Simulation summary

PBEsol run on Nb1 Si4 Ti3 (space group Pmmm), neutral titanium vacancy (site 3 of 3), under -1.2% of biaxial strain in the (001) plane (on the ordered crystal's own axes), 32-atom cell finished: density of states within about 0.4 eV of the Fermi energy = 0.597 states/eV per atom
optB88-vdW run on Li2 Nb1 O6 Os1 (space group R3) (remark: doubtful) finished: density of states within about 0.4 eV of the Fermi energy = 0.515 states/eV per atom
RPBE run on Al2 Ir1 Mg1 (space group Fm-3m), silver on the magnesium site, 1 in 8 finished: density of states within about 0.4 eV of the Fermi energy = 0.269 states/eV per atom
PBEsol run on RbSr3AsSe2 (space group P4/mmm), Te substituting for As, 1 in 4 finished: density of states within about 0.4 eV of the Fermi energy = 0.228 states/eV per atom
WC run on Ni2 Pd1 (space group P-3m1) finished: density of states within about 0.4 eV of the Fermi energy = 1.462 states/eV per atom, spin polarization near the Fermi level = -66.15 %, largest local magnetic moment (spin contribution) = 0.738 μB
r²SCAN run on WMoAl10 (space group P312), neutral Al vacancy (site 5 of 5), 36-atom cell (remark: doubtful: the average over energy may be far from the value at the Fermi level itself, and can even change the other way) finished: density of states within about 0.4 eV of the Fermi energy = 0.251 states/eV per atom
PBE+D4 run on C1 In2 Te1 (space group R3m), antimony on the tellurium site, 1 in 7 finished: density of states within about 0.4 eV of the Fermi energy = 0.130 states/eV per atom
AM05 run on A15 Nb3Au finished: density of states within about 0.4 eV of the Fermi energy = 1.178 states/eV per atom
LAK run on TaNbW2C4 (space group P3m1), Bi substituting for Nb, 1 in 4 finished: density of states within about 0.4 eV of the Fermi energy = 0.331 states/eV per atom
PBEsol run on As2 C1 Nb1 Ti2 (space group P3m1) finished: density of states within about 0.4 eV of the Fermi energy = 0.598 states/eV per atom
optB88-vdW run on Nb5 Se4 (space group I4/m), neutral niobium vacancy (12-fold site), 27-atom cell finished: density of states within about 0.4 eV of the Fermi energy = 0.590 states/eV per atom
PBEsol run on C15 CaNi2 (space group Fd-3m), Mn substituting for Ni, 6.25% Mn finished: density of states within about 0.4 eV of the Fermi energy = 0.773 states/eV per atom, spin polarization near the Fermi level = -4.53 %, net spin magnetization integrated over the cell = 3.665 μB, largest local magnetic moment (spin contribution) = 3.112 μB
PBEsol run on Ti3AlC2 MAX phase, vanadium on the titanium site (3-fold site), 1 in 24 finished: density of states within about 0.4 eV of the Fermi energy = 0.321 states/eV per atom
r²SCAN run on C1 N1 Ta2 (space group P3m1), neutral nitrogen vacancy, 36-atom cell finished: density of states within about 0.4 eV of the Fermi energy = 0.385 states/eV per atom
revTPSS run on PtInAl (space group F-43m), neutral Al-on-Pt antisite, 24-atom cell finished: density of states within about 0.4 eV of the Fermi energy = 0.366 states/eV per atom
MS2 run on B1 Co1 Ni1 (space group Fmmm), under -2.4% of biaxial strain in the (100) plane ({001} on the underlying tetragonal axes) finished: density of states within about 0.4 eV of the Fermi energy = 0.544 states/eV per atom, spin polarization near the Fermi level = -26.03 %, largest local magnetic moment (spin contribution) = 1.196 μB
PBE run on Ag1 Se2 Sn1 (space group R-3m), chlorine on the selenium site, 1 in 14 finished: density of states within about 0.4 eV of the Fermi energy = 0.291 states/eV per atom
PBE run on ordered Ge0.4Sn0.6 (space group C2/m), neutral germanium on the tin site (next to 3 Ge and 1 Sn), 30-atom cell finished: density of states within about 0.4 eV of the Fermi energy = 0.112 states/eV per atom
SCAN run on C2 Hf1 N2 Zr3 (space group Cm), sulfur on the nitrogen site (next to 1 Hf and 5 Zr), 25% S finished: density of states within about 0.4 eV of the Fermi energy = 0.283 states/eV per atom
LDA run on La2H5 (space group I41/amd), neutral H vacancy (12-fold site), 28-atom cell (remark: doubtful: the average over energy may be far from the value at the Fermi level itself, and can even change the other way) finished: density of states within about 0.4 eV of the Fermi energy = 0.191 states/eV per atom
WC run on Ge1 Ni1 Pd1 (space group P-62m) (remark: doubtful) finished: density of states within about 0.4 eV of the Fermi energy = 0.417 states/eV per atom
r²SCAN run on ordered PbGe2.5Si2.5 (space group P3m1), antimony on the lead site (site 2 of 2), 1 in 6 finished: density of states within about 0.4 eV of the Fermi energy = 0.141 states/eV per atom
MS2 run on Ir1 Pt1 (space group R-3m) finished: density of states within about 0.4 eV of the Fermi energy = 1.294 states/eV per atom
PBE run on S2 Se1 Ti3 (space group P-6m2), vanadium on the titanium site (next to 3 S and 3 Se), 8.33% V finished: density of states within about 0.4 eV of the Fermi energy = 0.422 states/eV per atom